Within HSE06 + Boltzmann transport with a constant mean free path, hexagonal titanium(III) phosphide (#194) (r²SCAN geometry) (remark: the same calculation in r2SCAN missed its lab check; the mean Hall coefficient's sign depends on the scattering that is assumed) is found to have a weak-field ordinary Hall coefficient at 295 K with the magnetic field along the a axis of -0.123 ×10⁻¹⁰ m³/C, a low-field ordinary Hall coefficient R_H at 295 K for B ∥ c of -3.77 ×10⁻¹⁰ m³/C and a direction-averaged ordinary low-field Hall coefficient R_H at 295 K (negative for electrons) of -1.34 ×10⁻¹⁰ m³/C.
Within r2SCAN + Boltzmann transport with a constant relaxation time, hexagonal MoAl₅ (#182) (r²SCAN geometry) (remark: this method missed its lab check on Hall coefficients for a constant mean free path; a component's sign depends on the scattering that is assumed) is found to have a weak-field ordinary Hall coefficient at 295 K with the magnetic field along the a axis of -4.00 ×10⁻¹⁰ m³/C, a low-field ordinary Hall coefficient R_H at 295 K for B ∥ c of -1.93 ×10⁻¹⁰ m³/C and a direction-averaged ordinary low-field Hall coefficient R_H at 295 K (negative for electrons) of -3.31 ×10⁻¹⁰ m³/C.
Within RPBE + Boltzmann transport with electron-phonon scattering, Heusler AgAuZn₂ (remark: the same calculation in r2SCAN missed its lab check on Hall coefficients for a constant mean free path) is found to have a normal Hall coefficient at 295 K (low field, negative for n-type conduction) of 0.455 ×10⁻¹⁰ m³/C and a μ_Hall (T = 295 K, e-ph scattering only) of 5.3 cm²/(V s).
tetragonal YZn₁₂ (#139) (r²SCAN geometry) was studied in HSE06 + Boltzmann transport with a constant relaxation time (remark: the same calculation in r2SCAN missed its lab check on Hall coefficients for a constant mean free path; the mean Hall coefficient's sign depends on the scattering that is assumed), where its weak-field ordinary Hall coefficient at 295 K with the magnetic field along the a axis equals -2.26 ×10⁻¹⁰ m³/C, its low-field ordinary Hall coefficient R_H at 295 K for B ∥ c equals 0.797 ×10⁻¹⁰ m³/C and its direction-averaged ordinary low-field Hall coefficient R_H at 295 K (negative for electrons) equals -1.24 ×10⁻¹⁰ m³/C.
Within LAK + Boltzmann transport with a constant mean free path, L12 ScGa3 (Pm-3m) (r2SCAN structure) (remark: the same calculation in r2SCAN missed its lab check) is found to have a normal Hall coefficient at 295 K (low field, negative for n-type conduction) of -2.39 ×10⁻¹⁰ m³/C.
Within PBEsol + Boltzmann transport with a constant mean free path, tetragonal MgPd₅P (#123) (r²SCAN geometry) (remark: the same calculation in r2SCAN missed its lab check; the mean Hall coefficient's sign depends on the scattering that is assumed) is found to have a weak-field ordinary Hall coefficient at 295 K with the magnetic field along the a axis of 5.47 ×10⁻¹⁰ m³/C, a low-field ordinary Hall coefficient R_H at 295 K for B ∥ c of 2.28 ×10⁻¹⁰ m³/C and a direction-averaged ordinary low-field Hall coefficient R_H at 295 K (negative for electrons) of 4.41 ×10⁻¹⁰ m³/C.
Within PBEsol + Boltzmann transport with a constant relaxation time, orthorhombic Lu₃Ir (#62) (structure optimized with r2SCAN, axes chosen so that b > a > c) (remark: the same calculation in r2SCAN missed its lab check on Hall coefficients for a constant mean free path; the mean Hall coefficient's sign depends on the scattering that is assumed) is found to have a weak-field ordinary Hall coefficient at 295 K with the magnetic field along the a axis of -1.29 ×10⁻¹⁰ m³/C, a normal Hall coefficient at 295 K (low field along b, negative for n-type conduction) of 3.63 ×10⁻¹⁰ m³/C, a low-field ordinary Hall coefficient R_H at 295 K for B ∥ c of 6.87 ×10⁻¹⁰ m³/C and a direction-averaged ordinary low-field Hall coefficient R_H at 295 K (negative for electrons) of 3.07 ×10⁻¹⁰ m³/C.
rhombohedral Pt₂Te₃ (#166) (r²SCAN geometry) was studied in r2SCAN + Boltzmann transport with a constant mean free path (remark: this method missed its lab check; without dispersion, so weakly bound layers or chains may lie too far apart; so anisotropic that a polycrystal's value can lie far from the mean), where its weak-field ordinary Hall coefficient at 295 K with the magnetic field along the a axis equals 5.80 ×10⁻¹⁰ m³/C, its low-field ordinary Hall coefficient R_H at 295 K for B ∥ c equals 7.39 ×10⁻¹⁰ m³/C and its direction-averaged ordinary low-field Hall coefficient R_H at 295 K (negative for electrons) equals 6.33 ×10⁻¹⁰ m³/C.